formula	space group	functional	volume [Å³/atom]
PtNi3Se6 (platinum nickel selenide)	R3	DFT-HSE06	17.9
Ba2Ca4SeS5	C2/m	DFT-r2SCAN	27.2